Computed values

ordered Sn₀.₅Si₀.₅O₂ in #47, at 10 GPa by HSE06@PBE => theoretical bandgap energy 3.8 eV
C15b SnCu₄Mg by GGA-PBEsol (remark: doubtful) => average DOS within approximately ±0.2 eV of the Fermi level 0.147 states/eV per atom